Computed values

1. InGaZnO4 (amorphous, low density, 5.53 g/cm³), O atom (bonded to 1 In and 2 Zn; 2.83 Å from the defect) at interstitial H (charge -1; as H on metal; nearest metals Zn at 1.6 Å, Zn at 1.7 Å, In at 2.3 Å, Ga at 3.3 Å and Zn at 3.5 Å): LAK on r2SCAN geometries (remark: such values missed their lab check; a learned potential made the glass; usually not the lowest form at this charge) C_Q (e²qQ/h) of ¹⁷O 4.06 MHz